{"compound": "outward diffusion of N at the Si-terminated C54-TiSi2(111) surface", "system": "axes a < b < c, 1.5 N atoms/nm², from its most stable site up to 2.15 Å deep to that on the surface", "method": "BEEF-vdW + harmonic transition-state theory on rescaled rev-vdW-DF2 geometries and vibrations", "remark": "not checked against measurements; the clean surface is partly reconstructed", "log10 k (k in s⁻¹) at 200 °C": 8.6, "log10 k (k in s⁻¹) at 300 °C": 9.4, "log10 k (k in s⁻¹) at 400 °C": 9.9}
{"compound": "α-cristobalite SiO2(101) with 4.9 single silanols per nm²", "system": "etch step (*O)3Sn(OH) + HF(g) → (*O)3SnF + H2O(g) (HF replacing OH; Sn in place of the reacting Si atom), 1.63 nm² cell", "method": "r2SCAN+rVV10", "remark": "the saddle covers only a later part of the step", "μ_⊥(TS) − μ_⊥(initial surface) per cell, positive toward the vacuum [e Å]": -0.04}
{"compound": "MoOBr2* dissociation to MoOBr* + Br* at the (111) surface of molybdenum", "method": "r2SCAN+rVV10//rev-vdW-DF2", "remark": "this method puts whole depositions too far uphill", "reaction energy with each species adsorbed separately [eV]": -0.33}
{"compound": "[SbCl3(OH)]⁻ in aqueous solution", "system": "SS-4 geometry, singlet spin state", "method": "ωB97M-V/SMD//B3LYP-D4 with 12 explicit outer waters", "total IAO charge on the outer water molecules [e]": -0.23}
{"compound": "a-In–Ga–Zn–O with cation ratio In:Ga:Zn = 4:2:3", "system": "In atom (neighbours O at 2.09, 2.11, 2.12, 2.15 and 2.17 Å; nearest metal Zn at 3.07 Å; 3.59 Å from the defect) at interstitial H (charge +1; as a hydroxyl; nearest metals Zn at 2.3 Å, In at 2.6 Å, In at 2.6 Å, Zn at 2.6 Å and In at 3.0 Å)", "method": "r2SCAN ΔSCF", "remark": "not checked against measurements; a learned potential made the glass; the structure isn't a minimum in HSE06; includes a lasting rearrangement of the glass; without the cell's charged background, about 0.2 eV higher per unit of positive charge", "In 3d XPS binding energy shift vs. the mean over In atoms in the defect-free film [eV]": -0.15}
{"compound": "CH3CCH adsorbed on the Co/Si termination of CoSi2(110)", "method": "rev-vdW-DF2", "remark": "this method missed its lab check", "surface binding energy of the adsorbate, E_b (negative if bound) [eV]": -2.52, "formation energy with CH4(g) and H2(g) as reference states [eV]": 2.31}
{"compound": "a-In–Ga–Zn–O with cation ratio In:Ga:Zn = 2:2:1", "system": "In atom (with a share of the trapped electrons; neighbours O at 2.11, 2.13 and 2.18 Å; nearest metal In at 2.87 Å; 6.32 Å from the defect) at interstitial H (charge -1; as a hydroxyl; nearest metals Ga at 2.6 Å, In at 2.6 Å, Ga at 2.6 Å, In at 2.7 Å and Ga at 3.1 Å)", "method": "r2SCAN ΔSCF", "remark": "not checked against measurements; a learned potential made the glass; it may ionize in a larger cell; metals trap two of the electrons, and in HSE06 such forms are almost never as stable as charge +1; without the cell's charged background, about 0.2 eV higher per unit of positive charge", "In 3d XPS binding energy shift vs. the mean over In atoms in the defect-free film [eV]": -0.67}
{"compound": "Pt(111) bearing 0.9 terrace F per nm²", "system": "etch step *PtF3 + *F → PtF4(g) (the Pt is an adatom, and takes F from the terrace), surface unit cell of 1.07 nm²", "method": "r2SCAN+rVV10", "remark": "not checked against measurements; its electronic state is in doubt; the open-shell product is less sure", "ΔE_rxn (to separated products) [eV]": 3.12, "desorption energy of the product molecule [eV]": 3.23}
{"compound": "gas-phase protolysis RuCp2 + CH3OH → Ru(CH3O)Cp + CpH", "method": "PW6B95-D3(BJ)//ωB97X-D3(BJ)", "remark": "the same calculation in ωB97M-V missed its lab check on transition metals' reaction enthalpies", "enthalpy change from reactants to products at 298 K [kJ mol⁻¹]": 258.2}
{"compound": "H-covered Ru(0001) (1 ML, fcc sites)", "system": "(dimethylamino)trimethylsilane adsorbed, 1.01 nm² surface unit cell", "method": "transition-state theory on r2SCAN+rVV10", "remark": "not checked against measurements; another reaction may be faster", "Arrhenius activation energy for molecular desorption (250 °C) [eV]": 0.61, "lg(A/s⁻¹) for desorption of the undissociated molecule, T = 250 °C": 16.9, "base-10 logarithm of the rate constant for desorption of the intact molecule in s⁻¹ at 150 °C": 9.6, "base-10 logarithm of the rate constant for desorption of the intact molecule in s⁻¹ at 250 °C": 11.0, "base-10 logarithm of the rate constant for desorption of the intact molecule in s⁻¹ at 350 °C": 11.9, "base-10 logarithm of the rate constant for desorption of the intact molecule in s⁻¹ at 450 °C": 12.6}
{"compound": "gas-phase reaction Hf(NHtBu)4 → Hf(NHtBu)3 + NHtBu", "method": "PBE0-D3(BJ)", "remark": "not checked against measurements", "ΔH_diss(298 K) of the bond [kJ mol⁻¹]": 400.4, "reaction entropy at 298 K and 1 bar [J/(mol K)]": 203}
{"compound": "wurtzite GaN with Y on 50% of the cation sites", "system": "stress-free, one quasi-random Ga24Y24N48 cell", "method": "PBEsol", "remark": "not checked against measurements", "a lattice parameter [Å]": 3.563, "lattice constant c [Å]": 5.186}
{"compound": "gaseous HC3N", "system": "name: cyanoacetylene", "method": "r2SCAN-D4//ωB97X-D3(BJ)", "adiabatic ionization energy [eV]": 11.17}
{"compound": "Si22C22O33H66 model of organosilicate glass (SiCOH) with a methyl-to-silicon ratio of 1", "system": "reaction Si-O + H2 → Si-H + H-O of one molecule with one Si-O bond, single site chosen for a low-energy transition state: bond length 1.64 Å, Si under attack with 2 O and 2 C neighbors, departing O with 2 Si neighbors and a bond angle of 137°", "method": "transition-state theory on r2SCAN+rVV10", "remark": "not checked against measurements; the glass is a bond-switching model; no tunnelling or back reaction", "common logarithm of the preexponential factor A in s⁻¹ (T = 900 °C, zero-point contribution included)": 10.6}
{"compound": "clean monoclinic HfO2(001)", "system": "ordered monolayer of the carboxylic acid C3H6O2 (R-COOH → RCOO* + H*, R = ethyl, H* on a surface anion), 3.79 molecules per square nanometre, with 1 in the computational cell", "method": "BEEF-vdW on rev-vdW-DF2 geometries", "remark": "this kind of calculation missed its lab check; such changes were mostly too negative; includes a rearrangement of the surface", "work function shift ΔΦ on coating (vacuum-level step, excluding band bending) [eV]": -1.87}
{"compound": "a-In–Ga–Zn–O with cation ratio In:Ga:Zn = 1:3:2", "system": "O atom (neighbours Ga at 1.80 Å (which has 3 O), Zn at 1.94 Å (4 O), Zn at 2.01 Å (4 O); 1.85 Å from the defect) at an O vacancy (charge +1; the missing O was bonded to 2 Ga and 1 Zn; nearest metals Ga at 1.6 Å, Ga at 1.9 Å, Zn at 2.1 Å, Zn at 3.8 Å and Ga at 3.8 Å)", "method": "HSE06 on r2SCAN geometries", "remark": "a learned potential made the glass; this form is never the stable one in HSE06", "integrated s spin density within the atom's PAW sphere [electrons]": 0.006, "p-electron spin moment of the atom within its PAW sphere [electrons]": 0.064}
{"compound": "free-standing β-Ga2O3 (010) slab (C2/m phase) with 10 cation layers", "system": "orientation given for a 12.2 × 3.0 × 5.8 Å bulk cell, each surface with 3 NH in place of 3 O per 69 Å²", "method": "r2SCAN+rVV10", "remark": "not checked against measurements", "ECN of cation layer 1 from each surface, averaged over the two sides": 3.7, "ECN of cation layer 2 from each surface, averaged over the two sides": 4.4, "ECN of cation layer 3 from each surface, averaged over the two sides": 4.9, "ECN of cation layer 4 from each surface, averaged over the two sides": 4.9, "ECN of cation layer 5 from each surface, averaged over the two sides": 4.9}
{"compound": "the gas-phase reaction HfCp2Cl2 + C6H5OH → Hf(OC6H5)CpCl2 + CpH", "system": "second reactant: a molecular model of a phenolic hydroxyl; surface modeled: an oxidised carbon mask, or a resist", "method": "transition-state theory with Eckart tunneling on PBE0-D3(BJ)//ωB97X-D3(BJ)", "remark": "not checked against measurements; part of the path wasn't followed, so the barrier may be higher", "log10 k_HPL at 100 °C (k in cm³/molecule/s)": -24.3, "log10 k_HPL at 200 °C (k in cm³/molecule/s)": -22.7, "log10 k_HPL at 300 °C (k in cm³/molecule/s)": -21.5, "log10 k_HPL at 400 °C (k in cm³/molecule/s)": -20.7}
{"compound": "the reaction Ir(MeCp)(chd)* → Ir(cyclo[C(CH2)CHCHCHCH])(chd)* + H* on Ir(111) precovered with 1.2 (MeCp) per nm²", "system": "1.61 nm² cell, chd: 1,3-cyclohexadiene", "method": "rev-vdW-DF2", "remark": "this method missed its lab check on clean surfaces' barriers; any barrier to entering the layer is left out", "transition-state energy relative to the gas-phase reactant [eV]": -0.16}
{"compound": "hydrogen-terminated germanium (100)-(2×1) with one hydrogen atom at each end of every dimer", "system": "band of the C-H stretch of CH3 bonded to N (the lower in wavenumber of 2 such; 2 modes per cell) at the reacting site after the step Ge-H* + SiMe3(NMe2) → Ge-NMe2* + SiHMe3, 1.3 nm² supercell", "method": "PBEsol", "remark": "not checked against measurements; the product may have lower forms", "integrated IR absorption intensity per cell, polarised along the surface normal [km/mol]": 13}
{"compound": "tetragonal (P42/nmc) ZrO2 with Ba on 6.25% of the cation sites and compensating vacancies on 3.12% of the O sites", "system": "clamped to the polar phase's (001) plane at 0% biaxial strain, in its own lowest orientation, one quasi-random Zr30Ba2O62 cell", "method": "r2SCAN+rVV10", "remark": "the tetragonal cell is distorted, and is tetragonal only on average", "average Z*_Born(Ba) [e]": 2.80, "average Z*_Born(Zr) [e]": 5.39, "average Z*_Born(O) [e]": -2.70}
{"compound": "gas-phase ion-pair formation e⁻ + SnMe3Cl → SnMe3⁺ + Cl⁻ + e⁻", "method": "r2SCAN-D4//ωB97X-D3(BJ)", "remark": "not checked against measurements", "thermodynamic threshold (T = 0 K) [eV]": 7.05}
{"compound": "a single Ru adatom on Cu(100) with Pd in a quarter of its top layer", "method": "transition-state theory on r2SCAN+rVV10", "remark": "not checked against measurements; the added element's arrangement is assumed; the prefactor is assumed, and may be tenfold off", "exchange rate per path with a surface atom at 25 °C [s⁻¹]": 0.16, "exchange rate per path with a surface atom at 100 °C [s⁻¹]": 82, "exchange rate per path with a surface atom at 250 °C [s⁻¹]": 99000, "exchange rate per path with a surface atom at 400 °C [s⁻¹]": 5e+06}
{"compound": "unsupported (101) nanosheet comprising 8 cationic layers of orthorhombic Pca21-ZrO2", "system": "polar axis along c, 1 × (O → 2 F) per face per 37 Å² cell, face polarity as cut", "method": "r2SCAN+rVV10", "remark": "not checked against measurements; the film left that phase as it relaxed, and what it became depends on the search", "average bond length d_avg in cation layer 7 counted from the face on the positive side of the polarization [Å]": 2.135, "average bond length d_avg in cation layer 8 counted from the face on the positive side of the polarization [Å]": 2.087}
{"compound": "Mn-substituted polar orthorhombic HfO2 with Mn on 9.38% of cation sites and 4.69% of the O sites vacant to compensate it", "system": "fully relaxed at zero stress, one Hf29Mn3O61 special quasirandom structure, uniform switching path that exchanges the polar and spacer layers", "method": "PBEsol", "remark": "the same calculation in r2SCAN+rVV10 missed its lab check; the polar phase is strongly distorted; real films switch at far lower fields", "intrinsic coercive field from the maximum slope of the switching path, forward [MV/cm]": 8.5, "intrinsic coercive field from the maximum slope of the switching path, backward [MV/cm]": 3.5}
{"compound": "ZnTe", "space_group": "F-43m", "system": "C on Zn's site", "method": "r2SCAN+rVV10 with HSE06 band edges", "remark": "spin-orbit coupling matters here, and is left out", "(0/+1) defect level above the top of the valence band [eV]": 0.53, "(0/+1) defect level below the bottom of the conduction band [eV]": 1.80, "(−2/0) defect level above the top of the valence band [eV]": 1.67, "(−2/0) defect level below the bottom of the conduction band [eV]": 0.65}
{"compound": "gas-phase reaction HfCpCl3 + Si(CH3)(OSiH3)3 → Hf(CH3)Cl3 + Si(OSiH3)3(cyclo[CHCHCHCHCH])", "system": "second reactant: a molecular model of a methyl; surface modeled: a low-k organosilicate", "method": "transition-state theory with Eckart tunneling on PW6B95-D3(BJ)//ωB97X-D3(BJ)", "remark": "not checked against measurements; another of the model's groups binds in the highest saddle, which may lie too low; part of the path wasn't followed, so the barrier may be higher", "log10 k_HPL at 100 °C (k in cm³/molecule/s)": -49.0, "log10 k_HPL at 200 °C (k in cm³/molecule/s)": -42.4, "log10 k_HPL at 300 °C (k in cm³/molecule/s)": -38.0, "log10 k_HPL at 400 °C (k in cm³/molecule/s)": -34.9}
{"compound": "Al at the fcc Rh Σ5 (310)[001] symmetric tilt GB", "system": "solute replacing Rh at 2.9 Å from the GB plane, coverage of 1 atom per 0.91 nm²", "method": "r2SCAN", "remark": "this method missed its lab check", "solute segregation energy, referenced to a substitutional site in bulk Rh (negative values favour segregation) [eV]": 0.01}
{"compound": "otherwise Cl-passivated Si(001)-(2 × 1) surface", "system": "reaction SnH4(g) → SnH3* + H* (dissociative adsorption) at the two atoms of one dimer (bare Si and bare Si), 2.36 nm² surface cell", "method": "transition-state theory on HSE06-D3(BJ)//r2SCAN+rVV10 with a ωB97M-V cluster correction", "remark": "r2SCAN+rVV10 missed its lab check on barriers", "log10(k_f/s⁻¹) at 400 °C starting from the adsorbed pre-reaction complex": 11.9, "log10(k_f/s⁻¹) at 600 °C starting from the adsorbed pre-reaction complex": 12.0, "log10(k_f/s⁻¹) at 800 °C starting from the adsorbed pre-reaction complex": 12.0, "log10(k_f/s⁻¹) at 1000 °C starting from the adsorbed pre-reaction complex": 12.1}
{"compound": "low-density non-crystalline InGaZnO4 (mass density 4.75 g/cm³)", "system": "O atom (bonded to 2 In and 1 Ga at 1.83 to 2.22 Å), quenched sample no. 7, free of defects", "method": "r2SCAN with semicore states", "remark": "such values missed their lab check; a learned potential made the glass; the sign means little, as η is near 1", "¹⁷O QCC (C_Q) [MHz]": -3.09}
{"compound": "the aqueous cleavage of the Si-Si bond of SiH2(SiH3)-SiH3 (a cluster model of silicon) by NH3", "system": "3 further explicit waters, etchant at 1 mol/L, direct path with no adduct", "method": "DLPNO-CCSD(T)/CBS//B3LYP-D4 plus ωB97M-V/SMD solvation", "remark": "this method missed its lab check", "Gibbs free energy of association of the separated reactants into the reactant complex at 25 °C [kJ mol⁻¹]": 34.4, "ΔG(TS1) vs. separated reactants (Si-N forms, Si-Si breaks, 25 °C) [kJ mol⁻¹]": 154.0, "Gibbs free energy of the intermediate (bond cleaved, new group on the central atom) relative to the separated reactants at 25 °C [kJ mol⁻¹]": 150.5, "free energy of the second transition state (2 hydrogen transfers) with respect to the isolated reactants at 25 °C [kJ mol⁻¹]": 164.0, "ΔG of the product complex vs. separated reactants (25 °C) [kJ mol⁻¹]": -16.3}
{"compound": "α-Al2O3", "space_group": "R-3c, no. 167", "system": "phosphorus substitutional on oxygen, charge 0, spin 1/2, about C2 symmetry, nucleus: O with 4 Al at 1.81 to 2.12 Å, 2.79 Å from the atom with the most spin, mean of 2 alike", "method": "HSE06", "smallest-magnitude principal value of the ¹⁷O hyperfine tensor [MHz]": -4.19, "intermediate-magnitude principal value of the ¹⁷O hyperfine tensor [MHz]": -4.46, "oxygen-17 hyperfine interaction tensor eigenvalue farthest from zero [MHz]": -10.0, "core contribution to the ¹⁷O Fermi contact term [MHz]": 1.07}